DFT results

1. rhombohedral CuGe₆₄ (R3̄m, No. 166), B in an interstitial position: DFT-r2SCAN volume that one added B atom takes up 9.5 Å³, change of the cell's net moment with one B atom added 0.00 μB
2. monoclinic HgCd₅O₆ (C2/m, No. 12), B in an interstitial position: DFT-r2SCAN volume that one added B atom takes up 24.8 Å³, change of the cell's net moment with one B atom added 0.00 μB